Compound; Space group; Method; Result
RbSbSe2; C2/c; r2SCAN+rVV10; static permittivity 15
LaAcO₃; P3m1; r2SCAN meta-GGA; volume 17 Å³/atom